Computed values

Q: What does PBE+D3(BJ) give for a neutral missing Zn atom in InZn2CuSe4 [I-42m, #121] (32-atom cell, chemical potentials of the pure elements) (remark: doubtful: it includes the strain energy of another functional's geometry)?
A: The formation energy E_f is 2.3 eV.